First-principles data

[PBEsol] K₃NaS₂O₈ in No. 164, (101̄0) biaxial strain, ε = +2.4% (remark: doubtful): directionally averaged hole effective mass (harmonic mean) = 4.439 m_e
[PBE] YLuSi₂O₇ in No. 5, (001) biaxial strain, ε = +0.8%: unit-cell parameter a = 6.922 Å, cell parameter along the b axis = 9.070 Å, cell length c = 4.741 Å, crystal density = 4.932 g cm⁻³, average nearest-neighbor distance ⟨dNN⟩ = 1.755 Å, d_min(O–first shell) = 1.641 Å
[PBE] hafnium titanium niobium nitride HfTi₂Nb₂N₅ in No. 160, +1% [0001] uniaxial strain (remark: doubtful): electronic DOS in a window of about ±0.2 eV centered on the Fermi energy = 0.389 states/eV per atom
[revTPSS] PbSiAs2 in R3m, on the lattice of PbSiSb2: electronic DOS in a window of about ±0.2 eV centered on the Fermi energy = 0.539 states/eV per atom, avg. Fermi velocity vF = 6.258 10⁵ m/s
[PBE] Ni-Au-Sn compound Ni₂AuSn in No. 221: volume per atom = 15.0 Å³/atom
[PET-MAD-S 1.6 (machine-learned potential)] ZrTiO4 in I-4m2, +2% biaxial strain in the (001) plane: strain energy = 8.368 meV per atom, mean in-plane stress σ∥ (positive = tensile) = 5.194 GPa
[PBEsol] hafnium titanium nitride HfTiN in No. 65, -1.2% [010] uniaxial strain: longest center-to-vertex distance in the Ti coordination polyhedron = 2.098 Å, mean transverse normal strain = 0.275 %
[PBE] Hf₄CN₃ in No. 65 (remark: doubtful: it includes the strain energy of another functional's geometry): E_form = -1.61 eV atom⁻¹
[PBE] Pb2SnTiO6 in R3m, +1.6% uniaxial strain along [0001], other dimensions held (remark: doubtful): me* = 1.08 m_e
[GFN1-xTB (tight binding)] Si₃Ge₅ in No. 215, (001) biaxial strain, ε = -0.5%: strain energy = 0.382 meV per atom, mean in-plane stress σ∥ (positive = tensile) = -0.544 GPa
[PBEsol] ReSSe, 2D slab, lattice fixed to that of WSSe: electronic DOS in a window of about ±0.2 eV centered on the Fermi energy = 1.104 states/eV per atom
[SevenNet-l3i5 (machine-learned potential)] Sn2ZrTiO6 in P4/mmm: wavenumber of the lowest-lying optical phonon at the Brillouin zone centre (negative if imaginary) = -300.0 1/cm